Computed values

According to PBEsol, BC8 Si has a length of lattice vector a of 6.607 angstrom, a volumetric mass density of 2.587 g/cm3, a mean NN distance of 2.337 angstrom and a minimum interatomic distance excluding H atoms of 2.337 angstrom. In experiments on it, a = 6.64 Å (BC8, phase formed at high pressure) and the density is 2.559 g/cm³ (Si-III (gamma), cubic, metastable, after pressure release).

At the r2SCAN level, Zr_Sn in NiAs-type SnIr (dopant: Zr, 12.5%) shows a mean density of states in a window of roughly ±0.4 eV centred on EF of 0.447 states/eV per atom.

According to r²SCAN+rVV10, the (110) surface of Fe5Ir (space group P4/mmm) (7.9 Å film) has a net magnetic moment μ of 2.52 μB/atom.

According to PET-OMat-S (machine-learned potential), Mn2HfWO8 (space group Cmmm) (remark: not the ground state; without LO-TO splitting) has an ω_max(Γ) of 776 cm⁻¹.

According to LDA, InAg₄Sc₅(110) surface (space group P4/mmm) (t_film = 7.2 Å) (remark: doubtful: it includes the strain energy of another functional's geometry) has a surface energy of 1.36 J m⁻².

According to PBEsol, InZnAuBa(112̄0) surface (space group R3m) (t_film = 11.4 Å) has a surface energy of 0.68 J m⁻².

At the BEEF-vdW level, Ru8SiGe3 (space group Pm) shows a mean density of states in a window of roughly ±0.4 eV centred on EF of 0.919 states/eV per atom and a mixing enthalpy with respect to Pnma Ru₂Si and Pnma Ru₂Ge of 4.469 meV atom⁻¹.

At the vdW-DF-C09 level, Ni₅Ir₃ (space group Cmmm) shows a mean density of states in a window of roughly ±0.4 eV centred on EF of 1.553 states/eV per atom.

At the EV93 level, CuZr₂Si₄(001) surface (space group Cmcm) (t_film = 7.3 Å) shows a mean density of states in a window of roughly ±0.2 eV centred on EF of 0.438 states/eV per atom.

According to HSE06, Sb substituting for Mg in MgVO3 (space group Cmcm) (1 in 6) has a length of lattice vector a of 5.268 angstrom, a lattice parameter b of 10.15 angstrom, a unit-cell parameter c of 5.243 angstrom, an average of the 5 shortest interatomic distances from the doping site of 2.249 angstrom and a relative variation of the volume per atom of 1.342 %.

According to BEEF-vdW, V_In (q = 0) (next to 4 P) in ordered InP₀.₇₅As₀.₂₅ (space group Pmm2) (32-atom supercell, referenced to the pure elements) (remark: doubtful: it includes the strain energy of another functional's geometry) has a formation energy E_f of 3.94 eV.

At the r2SCAN level, ZnCu₂PdY₄(112̄0) surface (space group R3̄m) (t_film = 7.3 Å) shows a surface energy of 1.19 J m⁻².

According to r2SCAN, Vac_V (q = 0) in VLiF₄ (space group Cmmm) (24-atom supercell, referenced to the pure elements) (remark: doubtful: it includes the strain energy of another functional's geometry) has a formation energy E_f of 8.13 eV.

According to rev-vdW-DF2, S_Cl (site 1 of 3) in ordered RuCl₂.₅Br₀.₅ (space group Amm2) (site fraction 1/20) has a mean density of states in a window of roughly ±0.4 eV centred on EF of 0.715 states/eV per atom.

According to HSE06, the (010) surface of HfIrAl2 (space group Cmcm) (14.3 Å film) has a mean density of states in a window of roughly ±0.2 eV centred on EF of 0.217 states/eV per atom.

At the SG4 level, Ge substituting for C (site 3 of 3) in Zr8C4O3 (space group C2/m) (1 in 8) shows a mean density of states in a window of roughly ±0.4 eV centred on EF of 0.362 states/eV per atom.

According to PBEsol, V_S (q = 0) in Pd₅ScS (space group P4/mmm) (28-atom supercell, referenced to the pure elements) has a formation energy E_f of 1.58 eV.

According to rVV10, a sheet of SrCdAsI (space group R-3m) (2 layers) has a cleavage energy Ecl of 0.25 J m⁻².

At the PBEsol level, ZrV3Co2 (space group Fmm2) shows an atomic volume of 13.5 Å³/atom.

At the r2SCAN level, V_Y (q = 0) (12-fold site) in Cu₂AgY₅ (space group I4/mcm) (32-atom supercell, referenced to the pure elements) shows a formation energy E_f of 1.87 eV.

At the HSE06 level, Ca2AuGa (space group Fm-3m) shows a mean density of states in a window of roughly ±0.2 eV centred on EF of 0.479 states/eV per atom and a mean carrier speed at the Fermi energy of 9.435 10⁵ m/s.

According to r²SCAN+SOC, Hf_La in Al₆Zn₃La₂ (space group P31m) (site fraction 1/6) has a mean density of states in a window of roughly ±0.4 eV centred on EF of 0.247 states/eV per atom.

According to rVV10, a nanosheet of ordered Hf₀.₅Ti₀.₅SSe (space group C2/m) (4-layer-thick film) has a mean density of states in a window of roughly ±0.2 eV centred on EF of 0.099 states/eV per atom.

According to PBEsol+U+D3(BJ)-ATM, UCaLiF₈ (space group I4̄) (remark: doubtful) has a calculated max. energy gap near EF of 3.138 eV.

According to HSE06+D3, a nanosheet of ordered HfS₁.₅Te₀.₅ (space group Pm) (2-layer-thick film) has a calculated Eg^dir of 0.636 eV.

According to r²SCAN+SOC, the (110) surface of BaSrAgBi (space group F-43m) (5.7 Å film) has an IP of 2.77 eV.

According to r2SCAN, a neutral Al vacancy (4-fold site) in GaAlS3 (space group P1) (30-atom cell) has a calculated max. energy gap near EF of 0.880 eV and a calculated energy separation between the highest filled and lowest empty states of 0.599 eV.

According to r²SCAN+D4, a sheet of SbSeCl (space group R-3m) (1 layer) (remark: doubtful) has an EA of 5.25 eV.

According to r²SCAN+rVV10, Cu substituting for Rh in A15 Cr3Rh (space group Pm-3n) (1 in 8) has a mean density of states in a window of roughly ±0.4 eV centred on EF of 1.275 states/eV per atom.

According to r²SCAN+rVV10, Ca4PdAg (space group P4/mcc) (remark: doubtful: it includes the strain energy of another functional's geometry) has a formation energy from the elements of -0.34 eV per atom.

According to PBEsol, Ti₅Ge (space group Cmmm) has an atomic volume of 15.9 Å³/atom.

According to PBEsol, Cd_Mg in MgSc₂CSn (space group P2/m) (site fraction 1/6) has a mean density of states in a window of roughly ±0.4 eV centred on EF of 0.229 states/eV per atom.